Computed values

Q: What does MEAM (force field) give for Pd3Co4 [Immm, #71] (remark: doubtful: it relaxed to a cell whose proportions differ from the given one's by over 8%)?
A: The lowest optical phonon frequency at Γ (imaginary shown as negative) is 78.99 1/cm.

Task: estimate the PBEsol result for Sc4ZnC2Bi [P-6m2, #187].
Answer: lowest optical phonon frequency at Γ (imaginary shown as negative) 50.27 1/cm

Task: estimate the PBEsol result for NbTi8 [I4/mmm, #139].
Answer: lowest optical phonon frequency at Γ (imaginary shown as negative) 115.0 1/cm

Q: What does PET-OMAD-S (machine-learned potential) give for Mo3N2 [R-3c, #167]?
A: The lowest optical phonon frequency at Γ (imaginary shown as negative) is 130.1 1/cm.

Q: What does PBEsol give for Bi2Ba2S5 [C2/m, #12]?
A: The lowest optical phonon frequency at Γ (imaginary shown as negative) is 58.29 1/cm.

Task: estimate the MACE-MPA-0 (machine-learned potential) result for IrTa3Zr2 [P6_3/mmc, #194].
Answer: lowest optical phonon frequency at Γ (imaginary shown as negative) 49.28 1/cm

Q: What does PBEsol give for AlGaS2Se [Cm, #8]?
A: The lowest optical phonon frequency at Γ (imaginary shown as negative) is 82.73 1/cm.

Task: estimate the SevenNet-0 (machine-learned potential) result for CoIrTiSi [F-43m, #216] (remark: not the ground state).
Answer: lowest optical phonon frequency at Γ (imaginary shown as negative) 79.36 1/cm